Simulation summary

A surface Hf atom (bonded to 6 O, and to O of the adsorbate; 1.5 Å below the adsorbate-free surface's top heavy atom; one of 2 alike) beside intact adsorbed acetylacetone (enol) on hydroxylated m-HfO2(-111) with terminal and bridging OH coverages of 2.3 and 2.3 nm⁻² (coverage 0.76 per nm²) was studied in HSE06 ΔSCF on r2SCAN+rVV10 geometries (remark: its lab check passed, but had no case like this; at best metastable, as a reacted form is lower; a bond of the surface opens; less sure for a transition metal in a compound), where its E_B(Hf 4f7/2) − E_B(substrate Hf 4f7/2) equals 0.04 eV.